WO2 (110) surface (space group #225), 5.2 Å film
functional: GGA-PBEsol
DOS near EF (about ±0.2 eV): 1.029 states/eV per atom

Ba2Zn7Al (space group #115), gold substituting for zinc (site 4 of 5), 7.14% Au
functional: r2SCAN+SOC
remark: doubtful: this method may have relaxed the cell to another structure than the given one
DOS near EF (about ±0.4 eV): 0.539 states/eV per atom

CrSb3S8 (space group R-3m)
functional: r2SCAN+rVV10
DOS near EF (about ±0.4 eV): 0.297 states/eV per atom
spin polarization around the Fermi energy: -10.90 %
largest single-site spin moment (m_max): 2.695 μB

tetragonal WO3 (space group #129), selenium substituting for tungsten, 1 in 8
functional: r²SCAN
a-axis lattice constant: 5.150 angstrom
lattice constant c: 4.003 angstrom
average distance from the impurity site to the 5 nearest atoms: 1.745 angstrom
ΔV_atom/V_atom: -4.797 %

Ba3Mg2Al7 (space group #166), silicon substituting for aluminum (6-fold site), 1 in 28
functional: HSE
remark: doubtful
substitutional energy: 0.11 eV

Ta4NbGe3 (space group #140)
functional: GGA-PBEsol
remark: without LO-TO splitting
highest-frequency Γ mode without LO–TO splitting: 328 cm-1

HfTiGe2O8 (space group Cm), N substituting for O (site 4 of 8), 1 in 24
functional: r2SCAN+rVV10
substitutional energy: 4.65 eV

NbRhNi2 (space group Pmmn)
functional: HSE
calculated electronic band gap: 0.00 eV

MnCo4Ni4 (space group #139)
functional: PET-OMat-S (machine-learned potential)
remark: without LO-TO splitting
highest-frequency Γ mode without LO–TO splitting: 260 cm-1

Cu3Si (space group #59), neutral copper-on-silicon antisite defect, 32-atom cell
functional: GGA-PBEsol
DOS near EF (about ±0.4 eV): 0.282 states/eV per atom

La3Pt3Ge (space group #2)
functional: MACE-MPA-0 (machine-learned potential)
mean atomic volume: 24.2 Å3/atom

YMnPdSi2, (100) film, about 8 Å thick, with Fe for the outermost Mn
functional: r²SCAN
magnetic moment: 0.60 Bohr magnetons per atom

MgAu4CuAl2 (10-10) surface (space group #166), 5.1 Å film
functional: r²SCAN
remark: doubtful: the cells may differ in a second way, such as a distortion that only some of them made, so their differences needn't come from the stated change
WF: 4.46 eV

MgTaRuCo (space group #216), iridium substituting for cobalt, 1 in 8
functional: HSE
substitutional energy: -1.93 eV

Sc3Rh2In3 (space group #189), tin substituting for indium, 1 in 9
functional: GGA-PBEsol
DOS near EF (about ±0.4 eV): 0.610 states/eV per atom

orthorhombic Cu2GeSe3, tellurium substituting for selenium (next to 2 Cu and 2 Ge), 1 in 15
functional: r²SCAN
substitutional energy: 0.40 eV

ZrSiO4 (space group #31)
functional: WC
remark: doubtful: it includes the strain energy of another functional's geometry
enthalpy of formation: -2.82 eV atom⁻¹
observed: ZrSiO4 (α, I41/amd): formation enthalpy -2031.2 kJ/mol (298 K)

CdHg2Se3 (space group #36)
functional: r2SCAN0
mean atomic volume: 28.7 Å3/atom

Mg2HfPd9 (space group #123), cadmium substituting for magnesium, 1 in 4
functional: r2SCAN+SOC
substitutional energy: 0.72 eV

Ca2N (space group #166)
functional: optB86b-vdW
DOS near EF (about ±0.4 eV): 0.307 states/eV per atom

MgTlO6I (space group #149)
functional: GGA-PBEsol
VRH shear modulus G: 48.46 GPa
aggregate Young's modulus Y (VRH): 128.3 GPa
elastic tensor component C11: 216.1 GPa
elastic tensor component C12: 98.77 GPa
elastic tensor component C13: 78.90 GPa
elastic tensor component C33: 161.3 GPa

ZrAuCu (space group #107)
functional: HSE
DOS near EF (about ±0.2 eV): 0.259 states/eV per atom
mean carrier speed at the Fermi energy: 2.469 10⁵ m/s

CsCuO (space group #139)
functional: MACE-MPA-0 (machine-learned potential)
elastic tensor component C44: 5.14 GPa
VRH Poisson's ratio: 0.341
polycrystalline longitudinal elastic wave velocity vl: 2.807 km s⁻¹
transverse wave speed cT in a polycrystalline solid: 1.379 km s⁻¹
θD from the mean sound velocity: 156.5 K

HgGa4Sb4Te (space group R3m), (11-20) surface, 6.5 Å film
functional: LDA
valence band maximum below the vacuum level: 4.91 eV